{"formula": "GdScO3(100) [Pnma] on YScO3(100) [Pnma]", "xc": "r2SCAN+rVV10 with HSE06 band edges", "remark": "4f levels left out", "hole barrier from GdScO3 into YScO3 [eV]": 0.0289, "electron barrier from YScO3 into GdScO3 [eV]": 0.00853}